First-principles data

According to r²SCAN, interstitial Cl in IrO2 (P42/mnm) (another low site, Cl takes a site of O and pushes that atom out, Cl next to 3 Ir and 4 O, host O displaced off the lattice sites, 0.26 Å from the nearest ideal O site) has a Cl vibrational energy ħω (lowest of three modes, frozen host lattice) of 18 meV, a second-lowest of the three local vibrational mode energies of Cl (host atoms fixed) of 53 meV and a highest of the three localised-mode energies of chlorine (frozen host) of 66 meV.